Calculated properties

Sn at the coincidence interface of Al(111) with Al2-terminated α-Al2O3(0001), one impurity atom per 0.83 nm², near-coincidence match of 3:1 surface cells, in-plane rotation 30°, misfit accommodated by straining Al2O3 2.8% and 2.8% / DFT-r2SCAN (remark: not checked against measurements; an idealized interface, with no sites tried inside the Al2O3; the interface's composition is only metastable) / segregation energy at the most stable site, relative to a substitutional site in bulk Al (negative = favorable segregation): -0.31 eV
Cu at the Σ9 symmetric tilt grain boundary with [1-10] tilt axis and (221) habit plane in fcc Al, on the most open Al site of the GB, 1 solute/0.96 nm² / DFT-r2SCAN (remark: this method missed its lab check) / impurity segregation energy with respect to the substitutional position in bulk Al (negative = attractive): -0.14 eV